DFT results

| crystal | space group | case | method | net spin moment of the cell [μB] | largest spin moment on one atom [μB] |
|---|---|---|---|---|---|
| tetragonal SrTa2O6 | P4/mmm | neutral interstitial Sr, calculated in a cell of 36 atoms | DFT-LDA | 0.000 | 0.000 |